DFT (LDA) gives a sheet of Br1 Cl1 Ni1 (180°-twisted bilayer, Cl-on-Ni stacking) (remark: doubtful) an ionization potential of 5.31 eV.

HSE06@PBE predicts that a sheet of Bi2Te2S (two layers, turned 180°, Te over S) has an ionization potential of 5.43 eV.

r2SCAN+D4 gives a sheet of Ga1 In1 S2 (untwisted bilayer, S facing a hollow of the other layer) (remark: doubtful) an ionization potential of 5.97 eV.

BLYP gives a sheet of In1 S1 (180°-twisted bilayer, S-on-In stacking) an ionization potential of 5.91 eV.

rev-vdW-DF2 gives a sheet of Hg1 Pb1 Te2 (double layer, interlayer rotation 180°, Te–Te eclipsed across the interface) (remark: doubtful) an ionization potential of 5.24 eV.

HSE03 gives a sheet of S1 Se1 Sn1 (remark: doubtful) an ionization potential of 6.40 eV.

PBE+D3(BJ) gives a sheet of S2 W1 (parallel-stacked bilayer, S on top of W) (remark: doubtful) an ionization potential of 5.26 eV.

HSEsol gives a sheet of CdBr2 (two layers, turned 180°, Br over a deeper Br) an ionization potential of 8.09 eV.

DFT (LDA) gives a sheet of Pt1 Se2 (parallel-stacked bilayer, Se on top of Pt) an ionization potential of 5.36 eV.

PBE+D3(BJ) predicts that a sheet of Bi2SeTe2 (two layers, turned 180°, Te over Te) (remark: doubtful) has an ionization potential of 5.58 eV.

rVV10 predicts that a sheet of SnBiSbTe4 (two layers, parallel, Te over Bi) (remark: doubtful) has an ionization potential of 5.11 eV.

DFT-HSE06 predicts that a sheet of In1 Se1 (bilayer, 180° twist, Se above a hollow site) has an ionization potential of 6.01 eV.

HSE03 predicts that a sheet of GaS (two layers, turned 180°, S over a hollow) has an ionization potential of 6.35 eV.

DFT-PBE gives a sheet of S1 Se1 Zr1 (parallel-stacked bilayer, Se on top of Se) an ionization potential of 5.71 eV.

RPBE+D3 predicts that a sheet of InGaSSe (two layers, parallel, Se over S) (remark: doubtful) has an ionization potential of 6.31 eV.

DFT-HSE06 predicts that a sheet of Sb2 Se1 Te2 (untwisted bilayer, Se over deeper-lying Te) (remark: doubtful) has an ionization potential of 4.62 eV.

DFT (LDA) predicts that a sheet of O2 W1 (double layer, interlayer rotation 180°, O–O eclipsed across the interface) has an ionization potential of 6.55 eV.

MS2 gives a sheet of Cd1 Cl2 (double layer, interlayer rotation 180°, Cl–Cl eclipsed across the interface) an ionization potential of 8.26 eV.

HSE06@PBE gives a sheet of In2SeS (remark: doubtful) an ionization potential of 6.78 eV.

DFT-HSE06 predicts that a sheet of Pt1 S2 (bilayer, one layer rotated by 180°, S over deeper-lying S) (remark: doubtful) has an ionization potential of 6.29 eV.

HSE06@PBE predicts that a sheet of S2 Sn1 (double layer, interlayer rotation 180°, S–S eclipsed across the interface) has an ionization potential of 7.30 eV.

r2SCAN+D4 gives a sheet of Al1 In1 O3 (remark: doubtful) an ionization potential of 8.38 eV.

DFT (LDA) predicts that a sheet of Ge1 Sb2 Te4 (remark: doubtful) has an ionization potential of 4.76 eV.

HSE03 predicts that a sheet of Cu1 I1 (parallel-stacked bilayer, I on top of Cu) has an ionization potential of 5.41 eV.